formula	method	remark	electron barrier [eV]	hole barrier [eV]
C (0001) (P6_3/mmc)/PbZrO3 (100) (Pbam) interface	r2SCAN+rVV10 with HSE06 band edges	this method failed a lab check: a barrier's change between two metals on one substrate	2.48	1.05
Pt2Ge on AlGaN2 (000-1)	r2SCAN with HSE06 band edges	this method failed its lab check	2.06	2.13
LaSn3 (110) (Pm-3m)/CuPN2 (110) (I-42d) interface	r2SCAN+rVV10 with HSE06 band edges	this method failed a lab check: a barrier's change between two metals on one substrate	2.12	1.16
YCo2 on 4H-SiC (0001)	r2SCAN with HSE06 band edges	this method failed its lab check	0.89	2.24